DFT results

Task: estimate the PET-OMat-S (machine-learned potential) result for ThPtIn (space group P-62m, no. 189).
Answer: single-crystal elastic constant C44 59.04 GPa, Voigt-Reuss-Hill Poisson ratio ν_VRH 0.309, longitudinal sound velocity vl (polycrystalline) 3.737 km/s, transverse wave speed cT in a polycrystalline solid 1.964 km/s and Debye temperature from elastic constants 227.8 K

Task: estimate the PET-OMat-S (machine-learned potential) result for Mn5ZnGa4 (space group P4/mmm, no. 123).
Answer: single-crystal elastic constant C44 82.18 GPa, Voigt-Reuss-Hill Poisson ratio ν_VRH 0.220, longitudinal sound velocity vl (polycrystalline) 4.808 km/s, transverse wave speed cT in a polycrystalline solid 2.879 km/s and Debye temperature from elastic constants 398.1 K

Task: estimate the MACE-MPA-0+D3(BJ) (machine-learned potential) result for GaAl4As2Sb3 (space group R3m, no. 160).
Answer: single-crystal elastic constant C44 24.24 GPa, Voigt-Reuss-Hill Poisson ratio ν_VRH 0.316 and empirically predicted hardness HV 4.177 GPa

Task: estimate the PET-OMat-S (machine-learned potential) result for Fe2Co2Ni (space group I4mm, no. 107).
Answer: single-crystal elastic constant C44 85.75 GPa, Voigt-Reuss-Hill Poisson ratio ν_VRH 0.349, longitudinal sound velocity vl (polycrystalline) 5.056 km/s, transverse wave speed cT in a polycrystalline solid 2.434 km/s and Debye temperature from elastic constants 364.5 K